DFT results

crystal	symmetry	case	method	remark	result
BaCa2Cu2Si2	R-3m	-	r²SCAN	-	V/N 26.7 Å³/atom
YAsTe	Pnma	-	TASK	doubtful	reflectance R at λ = 589 nm 37.96 %; extinction coefficient at 589 nm 1.235
CoGe2Ni2Pt	P4mm	-	r²SCAN	doubtful: a missing or small moment may come from starting with too little spin, or none	E_f -0.20 eV per atom
HgKSbSr	P-43m	-	GGA-PBEsol	-	E_f -0.65 eV per atom
Fe3GeZn2	R-3m	in the Mg2Fe3Ge lattice	r²SCAN	-	total magnetic moment per atom 1.22 μ_B/atom
C10H5ClO3	P-1	pressurized to 6 GPa	HSE06+D3(BJ)	-	calculated minimum direct band gap 3.793 eV
Ga4IrPtSr2	Amm2	ε_biax = +1.5% in the (001) plane	MS-PBEl	-	calculated energy band gap 0.00 eV
BeHg2Zn2Se5	R3m	-	r2SCAN+rVV10	-	E_f -0.54 eV per atom
HfW2CrN2	P4mm	-	HSE	doubtful: it includes the strain energy of another functional's geometry	E_f -0.49 eV per atom
Cu3Au-type InNi3	-	under +3.6% shear between [110] and [001]	HISS	-	total magnetic moment per atom 0.61 μ_B/atom
Sb3Ga3N5As	P3m1	-	SevenNet-0 (machine-learned potential)	-	V/N 18.3 Å³/atom
CrO2Sr	P4/mmm	-	HSE	-	a 3.993 angstrom; lattice constant c 3.432 angstrom; mass density 5.208 g/cm^3; mean nearest-neighbor separation 2.156 angstrom; d_min(Cr–first shell) 1.997 angstrom; d_max from Cr to its first coordination shell 1.997 angstrom